Crystal	System	Functional	Remark	Result
bare Ru(0001)	reaction Ru(EtCp)2 → C14H17Ru* + H* (by C-H scission; Ru(EtCp)2 = bis(ethylcyclopentadienyl)ruthenium) at a full inhibitor layer of diethyl sulfide (bound by Et2S → C2H5S* + C2H5*; 2.5 per nm²), 1.57 nm² cell	r2SCAN+rVV10	not checked against measurements; an unconfirmed saddle; the inhibitors move aside, over an unknown barrier	TS energy relative to separated reactants 0.69 eV; activation energy from the adsorbed state 1.49 eV; increase in TS energy caused by the inhibitor, relative to the uninhibited surface, each at its best site 2.98 eV
a-Al2O3 (7.2 OH/nm²)	reaction O-[C4H12NSi]* + Mo(NMe2)4 → O-Mo(NMe2)3* + [C4H12NSi]NMe2 (Mo(NMe2)4 = tetrakis(dimethylamido)molybdenum) at a full inhibitor layer of bis(dimethylamino)dimethylsilane (bound by SiMe2(NMe2)2 + H* → SiC4H12N* + C2H7N; 1.8 per nm²), 1.11 nm² cell	r2SCAN+rVV10	not checked against measurements; an unconfirmed saddle; its electronic state is in doubt; one patch of a glass that a learned potential made; the slab has a lower form	TS energy relative to separated reactants 1.95 eV; activation energy from the adsorbed state 2.57 eV